* ZrF₂ + Cl⁺ + 2e⁻ channel in the electron ionization of gas-phase ZrF₂Cl: r2SCAN-D4//ωB97X-D3(BJ) (remark: not checked against measurements; a ground state's spin is unsure) thermochemical threshold at 0 K 18.41 eV
* Ti substituting for Al at the Σ3 (112)[1-10] symmetric tilt grain boundary in L12 Al3Sc, one solute atom per 1.64 nm²: r2SCAN (remark: not checked against measurements) E_seg,min (from a substitutional site in bulk Al₃Sc, negative if bound) -1.25 eV
* α-cristobalite SiO2(101) with 4.9 single silanols per nm², etch step (*O)2GeF2 + HF(g) → (*O)GeF3 + *OH (HF breaking the Ge-O back bond; once the site has reacted with 1 HF; Ge in place of the reacting Si atom), 1.63 nm² cell: r2SCAN+rVV10 highest occupied level of the slab relative to the vacuum level before reaction -8.33 eV, vacuum-aligned LUMO level of the starting slab -2.11 eV, μ_⊥(products adsorbed) − μ_⊥(initial surface) per cell, positive toward the vacuum 0.24 e Å
* 3C-SiC:Bi (F-43m, 0.926% of C sites, [Bi] = 4.5×10²⁰ cm⁻³), periodic array of neutral dopants, at the undoped r2SCAN lattice, no spin-orbit coupling: LAK on r2SCAN geometries (remark: not checked against measurements) electron–dopant scattering potential (rms matrix element × cell volume) for states 1.44 Å⁻¹ apart and 0.00 eV from the band edge 240 eV Å³
* the second intermediate in the aqueous cleavage of the Ge-S bond of Ge(OH)3-SGeH3 (a cluster model of sulfur-passivated germanium) by HF with H3O⁺, 3 further explicit waters, etchant at 1 mol/L, its parts already together, associative path; at this point: adduct: B3LYP-D4/C-PCM Ge(central)–S(leaving) bond length 2.596 angstrom, Ge–F bond distance (new bond) 1.815 angstrom, angle θ between the newly formed bond and the bond to the leaving group (LG) 176 degrees
* Co(NO) on Si-terminated CoSi₂(111): rev-vdW-DF2 (remark: this method missed its lab check) formation energy w.r.t. Co(s) + NH₃(g) + H₂O(g) + H₂(g) 1.16 eV
* the product complex of the gas-phase ligand exchange BCl3 + AlH3 → BHCl2 + AlH2Cl, singlet: PW6B95-D3(BJ)//ωB97X-D3(BJ) (remark: not checked against measurements) enthalpy at 298 K with respect to the infinitely separated reactants -199.9 kJ/mol
* carbon-depositing step CH₂C* → CH₂* + C* on mixed cobalt/silicon-terminated CoSi(100): harmonic transition-state theory on rev-vdW-DF2 (remark: this method missed its lab check on barriers) log10(k_1/s⁻¹), forward step, T = 200 °C -6.5, log10(k_1/s⁻¹), forward step, T = 300 °C -3.1, log10(k_1/s⁻¹), forward step, T = 400 °C -0.7